Calculated properties

La2CoAlO6 (space group P4/mmm) by DFT (LDA) => net magnetization 0.00 μB/atom
B2 MnZn (space group Pm-3m), -3.6% biaxial strain in the (001) plane by DFT (r2SCAN) => net magnetization 0.00 μB/atom
Cs2NaCoF6 (space group R-3m) by DFT-PBEsol => net magnetization 0.40 μB/atom
RuNiCu2 (space group Cm), +1% biaxial strain in the (100) plane by DFT-PBE => net magnetization 0.16 μB/atom